DFT results

formula & symmetry & method & result \\
\hline
orthorhombic Gd2MnN3 & Immm & r2SCAN & hole mass (along b) 0.73 m_e; hole mass (along a) 0.89 m_e; hole mass (along c) 2.5 m_e \\
CaPdGa3 & Cmcm & r2SCAN & field gradient Vzz (Ca) -1.16 ×10²¹ V/m²; field gradient's asymmetry (Ca) 0.34; quadrupole coupling size (Ca) 1.15 MHz; highest NQR line (Ca) 0.243 MHz; field gradient Vzz (Pd) 3.07 ×10²¹ V/m²; field gradient's asymmetry (Pd) 0.41 \\